Simulation summary

When monoclinic InAt3 (space group C2/m) is calculated with LDA (remark: doubtful), the mean electron effective mass is 0.10 electron masses.
When orthorhombic Mo2TaSi3 (space group Amm2) is calculated with MS1, the calculated band gap is 0.0 eV.
When rhombohedral HfSH2 (space group R3m) is calculated with mBEEF, the calculated band gap is 0.6 eV.
When tetragonal NbMoPd (space group P4/nmm) ((001) biaxial strain, ε = -1%) is calculated with TM, the volume is 16 Å³ per atom.
When tetragonal Fe4Ir (space group I4/m) (uniaxially strained by +3% along [110]) is calculated with optB86b-vdW, the net magnetic moment is 2.2 μB per atom.
When InBiTa2O8 (space group P-1) is calculated with AM05, the calculated smallest direct gap is 3.176 eV.
We ran PBEsol on tetragonal K2BeO2 (space group I4/mmm) (remark: without LO-TO splitting) and found that its highest zone-center phonon frequency is 1435 cm⁻¹.
We ran r2SCAN on trigonal RbCsHg2As2 (space group P-3m1) and found that its density is 6.305 g/cm³, its mean distance to the nearest neighbour is 3.044 Å, its lattice constant a is 4.594 Å, its lattice constant c is 11.09 Å and its mean distance from the Hg site to its 3 nearest neighbours is 2.652 Å.
We ran AM05 on HfScRh2Cu2Si4 (space group C222) and found that its density of states within about 0.4 eV of the Fermi level is 0.517 states/eV per atom and its energy of mixing from ScRhCuSi2 and HfRhCuSi2 in the I-4m2 structure is 2.487 meV/atom.
When tetragonal CdGeSe2 (space group P4/mmm) is calculated with rVV10, the lowest optical phonon at the zone centre (negative if imaginary) is -99.76 cm⁻¹.
We ran vdW-DF3-opt2 on rhombohedral Ca2AsPS6 (space group R3) ((0001) biaxial strain, ε = +1%) and found that its energy relative to the unstrained cell is 1.216 meV/atom and its mean in-plane stress, positive in tension is 0.822 GPa.
We ran PBEsol on orthorhombic La3LuS4 (space group Cmmm) (remark: without LO-TO splitting) and found that its highest zone-center phonon frequency is 295 cm⁻¹.